Computed values

| compound | theory | maximum lattice strain upon complete lithium deintercalation [%] |
|---|---|---|
| tavorite CoFLiO4S | r2SCAN+U | 6.4 |